DFT results

SiO2(101) surface (α-cristobalite) bearing 4.9 OH/nm² as single silanols, reaction O-H* + Co(acac)2 → O-Co(acac)* + Hacac (first ligand exchange), 1.63 nm² cell by rev-vdW-DF2//r2SCAN+rVV10 (remark: r2SCAN+rVV10 missed its lab check on barriers) -> activation energy from the adsorbed state 0.40 eV, barrier for the back reaction of the adsorbed products 0.01 eV, overall barrier height, largest energy difference between any state and a later, higher one, counting desorption 1.29 eV
clean Si(111)-(2×2) adatom reconstruction, reaction Ga(C2H5)3(g) → Ga(C2H5)2* + C2H5* (dissociative adsorption; Ga(C2H5)2 goes to the Si rest atom and C2H5 to the Si adatom) at an adatom and the nearest rest atom (bare Si and bare Si), 1.54 nm² cell by r2SCAN+rVV10 (remark: this method missed its lab check on barriers) -> activation energy from the adsorbed state 0.20 eV, transition state energy with respect to the isolated reactants -1.17 eV, reverse reaction barrier 1.62 eV
amorphous Si3N4 with 4.3 NH2 and 4.3 NH per nm², etch step (*N)3Si(NH2) + HF(g) → (*N)2SiF(NH2) + *NH (HF breaking the Si-N back bond, with a neighbouring group of the surface as the proton's relay), at the Si that starts bonded to N at 1.72, N at 1.75, N at 1.77 and N at 1.77 Å, whose 1.77 Å bond breaks, 1.16 nm² cell by r2SCAN+rVV10 (remark: this method missed its lab check on barriers; a barrierless path may exist; a higher saddle may lie on the way; its edge-sharing tetrahedra may be unusually reactive; one patch of a glass that a learned potential made; one site of one small amorphous model; the saddle covers only a later part of the step; the surface is metastable, as it has a lower form) -> activation energy from the adsorbed state 2.10 eV, barrier height relative to the separated reactants 1.09 eV
Y2O3(111) (bixbyite, Ia-3, fluorinated surface, 3.1 F/nm²), ligand transfer F* + TiCl4 → Cl* + TiFCl3, which hands Cl to a top Y atom (originally bonded to 3 O and 3 F), 1.94 nm² cell by rev-vdW-DF2//r2SCAN+rVV10 (remark: r2SCAN+rVV10 missed its lab check on barriers; the products lie above the transition state; the reagent may bind far more strongly at the surface's O; the saddle covers only part of the step) -> activation energy from the adsorbed state 1.03 eV